Q: What does r²SCAN give for the (210) surface of MoNiB [Pnma] (no spin)?
A: The surface energy is 2.89 J/m2.

Q: What does r²SCAN give for cubic Zn2Ti3O8?
A: The depth of the self-trapped electron's level is 0.81 eV, the electron self-trapping energy is 0.12 eV and the depth of the level of an electron self-trapped on Ti is 0.81 eV.

Task: estimate the derived from HSE06, and from the study of self-trapping (r²SCAN, with the carrier's self-interaction removed), with any spin-orbit correction result for Ba1 Cl1 F4 H6 N3 Zn3 [P1].
Answer: calculated band gap, with any spin-orbit shift, less the depth of the self-trapped hole's level 2.08 eV

Task: estimate the r²SCAN+U result for Ni(IO3)2 [Pa-3].
Answer: volume 15.7 Å³/atom

Task: estimate the r²SCAN result for a (21-31) slab of Hf3 N1 Si3 Ta1 W1 [P-31m].
Answer: surface energy 2.51 J/m2

Q: What does r²SCAN give for BaB2O4 [Pbcn]?
A: The bulk modulus is 66 GPa.
When BaB2O4 (phase not stated) is measured, the bulk modulus is 60.6 GPa.

Task: estimate the r²SCAN result for a (110) slab of Ge3 Mo5 [I4/mcm].
Answer: surface energy 1.72 J/m2

Q: What does r²SCAN give for Ca1 O2 Pd1 [P4/mmm]?
A: The volume is 12.7 Å³/atom.

Q: What does r²SCAN give for the (001) surface of LaCuAl3 [P21/m]?
A: The surface energy is 0.51 J/m2.

Task: estimate the r²SCAN, for its lowest face result for Al6 C9 Zr5 [R-3m].
Answer: surface energy 1.73 J/m² and work function 3.53 eV

Task: estimate the r²SCAN result for a (302) slab of ordered ZrGe0.75Si1.25 [Amm2].
Answer: surface energy 1.40 J/m2

Q: What does a calculation of effective masses (r²SCAN on HSE06's structure, without spin-orbit coupling) give for B1 Be1 C1 N3 [P63/m]?
A: The holes' distance to the next band at their edge is 0.00 eV.

Q: What does r²SCAN+rVV10 give for a neutral Cd-site vacancy (V_Cd) in Al12 Ba1 Cd4 S12 Se9 [Pmn21] (cadmium chemical potential at its upper limit)?
A: The defect formation energy is 0.55 eV.

Task: estimate the r²SCAN result for As1 Ge1 [Cmc21].
Answer: energy of formation -0.06 eV/atom

Q: What does HSE06 give for Sr8Ca8Y7Ru8O45(BO3) [P1] (remark: the magnetic order is undecided)?
A: The largest atomic moment is 1.67 μB, the magnetisation is 0.00 T and the lead of parallel spins over the best other order is -17 meV per magnetic atom.

Q: What does r²SCAN give for Co8 Ga7 Ge5 [P1]?
A: The bulk modulus is 135 GPa.